| Formula | Case | Method | Remark | r(Hf-O), bond formed, in the product geometry [angstrom] |
|---|---|---|---|---|
| OH-covered a-InGaZnO$_{4}$ with 6.9 OH nm⁻² | reaction O-Hf(NEtMe)3* + H2O → O-Hf(NEtMe)2(OH)* + HNEtMe (co-reactant's ligand exchange; following O-H* + Hf(NEtMe)4 → O-Hf(NEtMe)3* + HNEtMe; the grafted Hf is bonded to two O of the surface), 1.16 nm² surface cell | r²SCAN+rVV10 | one patch of a glass that a learned potential made; the reference surface relaxed to a lower form | 1.96 |